cubic antiperovskite Ca3SbN, temperature: 600, bands: hse06, carriers: holes, doping: 19 by r2SCAN's bands fitted to HSE06's (without spin-orbit coupling) → HSE06 bandgap used in the calculation 1.11 eV
InTe in P63/mmc, temperature: 600, bands: hse06, carriers: holes, doping: 19 by r2SCAN's bands fitted to HSE06's (without spin-orbit coupling) → HSE06 bandgap used in the calculation 0.81 eV
cubic Ga4Sb3As in P-43m, temperature: 900, bands: hse06, carriers: electrons, doping: 19 by r2SCAN's bands fitted to HSE06's (without spin-orbit coupling) → HSE06 bandgap used in the calculation 0.48 eV
monoclinic Ag2Ga2TeSe3 in C2, temperature: 600, bands: hse06, carriers: holes, doping: 19 by r2SCAN's bands fitted to HSE06's (without spin-orbit coupling) → HSE06 bandgap used in the calculation 1.33 eV